Calculated properties

Task: estimate the r2SCAN result for Ta5Ni in C2/m.
Answer: avg. NN distance at the Ni site (8 neighbors) 2.759 Å